PBEsol on HSE06 geometries gives a Si dangling bond (backed by three O) with P in place of the Si (charge 0; 5.9 Å into the amorphous SiO2 from the interface; nearest its centre are P at 0.0 Å, O at 1.6 Å and O at 1.6 Å) in a stack of nitrided SiO₂/Si(001) (remark: atoms' shifts narrowly missed their lab check; one small model of the interface) an initial-state O 1s binding-energy shift caused by the defect (one atom 3.4 Å from the defect's centre, the lower in value of 2 sorts there) of -0.03 eV, an initial-state O 1s binding-energy shift caused by the defect (one atom 3.4 Å from the defect's centre, the higher in value of 2 sorts there) of 0.03 eV, an initial-state O 1s binding-energy shift caused by the defect (one atom 3.5 Å from the defect's centre, the lower in value of 2 sorts there) of -0.03 eV, an initial-state O 1s binding-energy shift caused by the defect (one atom 3.5 Å from the defect's centre, the higher in value of 2 sorts there) of 0.03 eV, an initial-state O 1s binding-energy shift caused by the defect (one atom 3.6 Å from the defect's centre, the lower in value of 2 sorts there) of -0.06 eV and an initial-state O 1s binding-energy shift caused by the defect (one atom 3.6 Å from the defect's centre, the higher in value of 2 sorts there) of 0.01 eV.

PBEsol on HSE06 geometries gives an O vacancy (charge 0; 5.2 Å into the amorphous In3GaZn2O8 from the interface; nearest its centre are Zn at 1.5 Å, Zn at 1.8 Å and In at 2.0 Å) in a stack of bilayer of a-Al₂O₃ on top of a-In₃GaZn₂O₈ (remark: atoms' shifts narrowly missed their lab check; one small model of the interface) an initial-state O 1s binding-energy shift caused by the defect (one atom 2.9 Å from the defect's centre) of 0.04 eV, an initial-state O 1s binding-energy shift caused by the defect (one atom 3.0 Å from the defect's centre) of 0.14 eV, an initial-state O 1s binding-energy shift caused by the defect (mean over 2 atoms 3.1 Å from the defect's centre, the lower in value of 2 sorts there) of -0.08 eV, an initial-state O 1s binding-energy shift caused by the defect (one atom 3.1 Å from the defect's centre, the higher in value of 2 sorts there) of -0.01 eV, an initial-state Zn 2p binding-energy shift caused by the defect (one atom 3.2 Å from the defect's centre) of 0.07 eV and an initial-state O 1s binding-energy shift caused by the defect (one atom 3.2 Å from the defect's centre) of -0.06 eV.

PBEsol on HSE06 geometries gives a Si dangling bond (backed by two Si and one O) with P in place of the Si (charge 0; 0.3 Å into the Si from the Si/SiO2 interface at the channel's lower face; nearest its centre are P at 0.0 Å, O at 1.7 Å and Si at 2.3 Å) in a stack of La-incorporated HfO₂/SiO₂ on Si(001) (remark: atoms' shifts narrowly missed their lab check; one small model of the interface) an initial-state O 1s binding-energy shift caused by the defect (one atom 4.1 Å from the defect's centre) of 0.00 eV, an initial-state O 1s binding-energy shift caused by the defect (mean over 2 atoms 4.2 Å from the defect's centre) of 0.00 eV, an initial-state Si 2p binding-energy shift caused by the defect (one atom 4.2 Å from the defect's centre) of 0.03 eV and an initial-state O 1s binding-energy shift caused by the defect (mean over 2 atoms 4.3 Å from the defect's centre) of 0.00 eV.

PBEsol on HSE06 geometries gives an O vacancy (charge +1; spin moment 1 μB; 4.4 Å into the amorphous Al2O3 from the interface; nearest its centre are Al at 1.9 Å, Al at 2.0 Å and Al at 2.1 Å) in a stack of amorphous Al2O3 on β-Ga2O3(-201) (remark: atoms' shifts narrowly missed their lab check; one small model of the interface; the glass has partly ordered) an initial-state O 1s binding-energy shift caused by the defect (one atom 2.5 Å from the defect's centre, the higher in value of 2 sorts there) of 0.90 eV, an initial-state O 1s binding-energy shift caused by the defect (one atom 2.8 Å from the defect's centre) of 0.65 eV, an initial-state O 1s binding-energy shift caused by the defect (mean over 2 atoms 2.9 Å from the defect's centre) of 0.57 eV, an initial-state Al 2p binding-energy shift caused by the defect (one atom 3.0 Å from the defect's centre) of 0.49 eV, an initial-state Al 2p binding-energy shift caused by the defect (one atom 3.1 Å from the defect's centre) of 0.40 eV and an initial-state O 1s binding-energy shift caused by the defect (mean over 2 atoms 3.4 Å from the defect's centre) of 0.32 eV.

PBEsol on HSE06 geometries predicts that an O vacancy (charge 0; 2.7 Å into the amorphous Al2O3 from the interface at the Ga face (0001) of Al0.25Ga0.75N; nearest its centre are Al at 1.5 Å, Al at 1.7 Å and Al at 1.9 Å) in a stack of Al2O3 on Al0.25Ga0.75N(0001) (remark: atoms' shifts narrowly missed their lab check; one small model of the interface; the glass has partly ordered; atoms move off their sites) has an initial-state O 1s binding-energy shift caused by the defect (one atom 2.6 Å from the defect's centre) of -0.27 eV, an initial-state O 1s binding-energy shift caused by the defect (one atom 2.7 Å from the defect's centre) of 0.60 eV, an initial-state O 1s binding-energy shift caused by the defect (one atom 2.8 Å from the defect's centre) of 0.22 eV, an initial-state Al 2p binding-energy shift caused by the defect (one atom 3.0 Å from the defect's centre) of -0.07 eV, an initial-state O 1s binding-energy shift caused by the defect (one atom 3.0 Å from the defect's centre) of -0.24 eV and an initial-state O 1s binding-energy shift caused by the defect (one atom 3.1 Å from the defect's centre) of -0.12 eV.

PBEsol on HSE06 geometries predicts that interstitial C (charge 0; 5.7 Å into the amorphous SiO2 from the interface; nearest its centre are C at 0.0 Å, O at 1.2 Å and Si at 1.9 Å) in a stack of SiO₂ on a 4H-SiC(1-100) substrate (remark: atoms' shifts narrowly missed their lab check; one small model of the interface) has an initial-state O 1s binding-energy shift caused by the defect (one atom 1.2 Å from the defect's centre) of 0.32 eV, an initial-state Si 2p binding-energy shift caused by the defect (one atom 1.9 Å from the defect's centre) of -0.56 eV, an initial-state Si 2p binding-energy shift caused by the defect (one atom 2.0 Å from the defect's centre) of -0.36 eV, an initial-state O 1s binding-energy shift caused by the defect (one atom 2.6 Å from the defect's centre) of 0.27 eV, an initial-state O 1s binding-energy shift caused by the defect (one atom 2.7 Å from the defect's centre) of 0.17 eV and an initial-state O 1s binding-energy shift caused by the defect (one atom 2.8 Å from the defect's centre) of 0.12 eV.